Calculated properties

cobalt monoboride in No. 194 by DFT (LDA) -> density of states within about 0.2 eV of the Fermi level 0.194 states/eV per atom, mean Fermi velocity 5.386 10⁵ m/s
tetragonal RhIrScSi2 in No. 119 by DFT (r2SCAN) -> density of states within about 0.2 eV of the Fermi level 0.366 states/eV per atom